First-principles data

crystal	space group	functional	remark	formation enthalpy [eV/atom]
Sc3NiGa3Si2	P-62m	LAK	-	-0.65
CaNi2AgZn2	P-3m1	vdW-DF2	-	-0.22
La$_{2}$AsTe	P4/mmm, No. 123	PBEsol	-	-1.57
Sn$_{2}$PbSSeTe	I4mm, No. 107	PET-MAD-S 1.6 (machine-learned potential)	-	-0.43
Ag$_{2}$SnS$_{2}$Se	Cmc2$_{1}$, No. 36	r2SCAN	-	-0.32
Ba$_{2}$AsI	R$\bar{3}$m, No. 166	HSE06	doubtful: it includes the strain energy of another functional's geometry	-1.72
IrCsS2	P63/mmc	TPSS	doubtful: it includes the strain energy of another functional's geometry	-0.61
HfTiCu	I4mm, No. 107	AM05+SOC	doubtful: it includes the strain energy of another functional's geometry	-0.11